DFT results

r2SCAN ΔSCF run on a-InGaZnO4 (cooling rate 270 K/ps), O atom (neighbours Ga at 1.89 Å (which has 4 O), Zn at 2.00 Å (3 O), In at 2.10 Å (6 O); 3.55 Å from the defect) at an O vacancy holding one H (charge -1; as H on metal; the missing O was bonded to 2 In and 2 Zn; nearest metals Zn at 1.8 Å, In at 2.1 Å, Zn at 2.1 Å, In at 2.4 Å and Ga at 3.3 Å) (remark: not checked against measurements; a learned potential made the glass; it may ionize in a larger cell; metals trap two of the electrons, and in HSE06 such forms are almost never as stable as charge +1; without the cell's charged background, about 0.2 eV higher per unit of positive charge) finished: O 1s core-level binding energy shift relative to the O average in the defect-free film = -1.08 eV